With HSE06 on r2SCAN geometries, we obtain for an O atom (bonded to 1 In and 2 Ga at 1.84 to 2.32 Å) in InGaZnO4 (amorphous, low density, 5.53 g/cm³) (quenched, defect-free, sample ID 2) (remark: such values missed their lab check; a learned potential made the glass) a ¹⁷O quadrupole coupling constant (C_Q) of 6.03 MHz.

Calculations on an O atom (bonded to 3 In and 1 Ga; 3.30 Å from the defect) at an O vacancy (charge 0; the missing O was bonded to 2 In and 2 Ga; nearest metals In at 1.9 Å, Ga at 2.2 Å, In at 2.3 Å, Ga at 2.4 Å and In at 2.9 Å) in amorphous multicomponent oxide with In, Ga and Zn cations in a mole ratio of 3:2:1 with DFT-r2SCAN (remark: such values missed their lab check; a learned potential made the glass) yield a ¹⁷O quadrupole coupling constant (C_Q) of 2.00 MHz and a η (EFG) of 0.83.

With DFT-r2SCAN, we obtain for an O atom (bonded to 2 In, 1 Ga and 1 Zn at 1.85 to 2.31 Å) in amorphous multicomponent oxide with In, Ga and Zn cations in a mole ratio of 2:1:1 (quenched, defect-free, sample ID 4) (remark: such values missed their lab check; a learned potential made the glass; the sign means little, as η is near 1) a ¹⁷O quadrupole coupling constant (C_Q) of -2.14 MHz and a η (EFG) of 0.94.